At the r²SCAN level, Mo$_4$W$_2$Nb$_3$ (P-3m1) (remark: +3.32 eV and +3.10 eV on other faces) shows an E$_{ads}$(C) − E$_{ads}$(O) (r2SCAN) of 2.91 eV.

At the r²SCAN level, HfMo2 (Fd-3m) (remark: +3.24 eV on another face) shows an E$_{ads}$(C) − E$_{ads}$(O) (r2SCAN) of 3.69 eV.

At the r²SCAN level, Ni$_4$Nb$_4$TaP$_4$ (I4/m) (remark: +4.06 eV and +3.53 eV on other faces) shows an E$_{ads}$(C) − E$_{ads}$(O) (r2SCAN) of 4.02 eV.

At the r²SCAN level, B19 IrW (remark: +3.03 eV on another face) shows an E$_{ads}$(C) − E$_{ads}$(O) (r2SCAN) of 2.477 eV.